Simulation summary

MgHgZnCdS4 (Pm)
functional: r2SCAN-L
remark: doubtful: it includes the strain energy of another functional's geometry
energy of mixing from MgHgZn2S4 and MgHgCd2S4 in the R3m structure: -1.188 meV/atom

Mg2Hg2Zn3CdS8 (Pm, no. 6)
functional: HSE06
energy of mixing from MgHgZn2S4 and MgHgCd2S4 in the R3m structure: 2.569 meV/atom